{"compound": "Fr2Tl3F5", "space_group": "C2/m", "method": "r2SCAN", "density-of-states mass of conduction electrons [m_e]": 1.2, "conduction-band effective DOS at 300 K [cm^-3]": 3.4e+19, "energy of the next conduction band above the lowest one [eV]": 0.42, "hole mass [m_e]": 2.3, "hole DOS effective mass [m_e]": 4.7, "effective valence band density of states (300 K) [cm^-3]": 2.5e+20}
{"compound": "Ba₅Sn₂P₆", "space_group": "Pbam, orthorhombic", "method": "r2SCAN+rVV10", "density-of-states mass of conduction electrons [m_e]": 0.27, "conduction-band effective DOS at 300 K [cm^-3]": 3.5e+18, "energy of the next conduction band above the lowest one [eV]": 0.27, "hole mass [m_e]": 0.69, "hole DOS effective mass [m_e]": 2.1, "effective valence band density of states (300 K) [cm^-3]": 7.6e+19}
{"compound": "RbFeF4", "space_group": "Pmmn", "method": "r2SCAN+U", "density-of-states mass of conduction electrons [m_e]": 40, "conduction-band effective DOS at 300 K [cm^-3]": 6.3e+21, "energy separation to the next conduction band of the same spin [eV]": 0.00, "hole mass [m_e]": 8.8, "hole DOS effective mass [m_e]": 12, "effective valence band density of states (300 K) [cm^-3]": 1e+21}
{"compound": "Rb₃BiSe₃", "space_group": "P2₁3, cubic", "method": "r2SCAN+rVV10", "density-of-states mass of conduction electrons [m_e]": 8.7, "conduction-band effective DOS at 300 K [cm^-3]": 6.4e+20, "energy of the next conduction band above the lowest one [eV]": 0.00, "hole mass [m_e]": 9.8, "hole DOS effective mass [m_e]": 13, "effective valence band density of states (300 K) [cm^-3]": 1.1e+21}
{"compound": "C₇H₆ClNO₅", "space_group": "P-1, triclinic", "method": "r2SCAN+rVV10", "density-of-states mass of conduction electrons [m_e]": 5.3, "conduction-band effective DOS at 300 K [cm^-3]": 3.1e+20, "energy of the next conduction band above the lowest one [eV]": 0.05, "hole mass [m_e]": 6.8, "hole DOS effective mass [m_e]": 7.0, "effective valence band density of states (300 K) [cm^-3]": 4.7e+20}
{"compound": "Ce₂OCl₃", "space_group": "C2/m, monoclinic", "method": "r2SCAN+U", "density-of-states mass of conduction electrons [m_e]": 37, "conduction-band effective DOS at 300 K [cm^-3]": 5.7e+21, "energy separation to the next conduction band of the same spin [eV]": 0.01, "hole mass [m_e]": 24, "hole DOS effective mass [m_e]": 15, "effective valence band density of states (300 K) [cm^-3]": 1.4e+21}
{"compound": "ordered LiBa₀.₅Ca₀.₅P", "space_group": "P-3m1, trigonal", "method": "r2SCAN", "density-of-states mass of conduction electrons [m_e]": 1.5, "conduction-band effective DOS at 300 K [cm^-3]": 4.7e+19, "energy of the next conduction band above the lowest one [eV]": 1.27, "hole mass [m_e]": 0.34, "hole DOS effective mass [m_e]": 0.40, "effective valence band density of states (300 K) [cm^-3]": 6.3e+18}
{"compound": "MoO₂", "space_group": "Fm-3m, cubic", "method": "r2SCAN+U", "density-of-states mass of conduction electrons [m_e]": 3.5, "conduction-band effective DOS at 300 K [cm^-3]": 1.6e+20, "energy separation to the next conduction band of the same spin [eV]": 1.28, "spin splitting between the conduction band edges [eV]": 0.28, "hole mass [m_e]": 1.3, "hole DOS effective mass [m_e]": 5.4}